Calculated properties

Calculations on rhombohedral Ga5As3Sb2 (space group R3m, #160) with PBE yield a volume of 26.3 Å³/atom.
With PBEsol, we obtain for HfFeCoNi (space group P4mm) (remark: doubtful) a lattice constant c of 5.347 Å.